DFT results

1. Sc8Se3S4 [C2/m], P-for-S substitution (P_{S}) (site 3 of 3), 1 in every 8 substituted: LDA density of states within about 0.4 eV of the Fermi level 0.532 states/eV per atom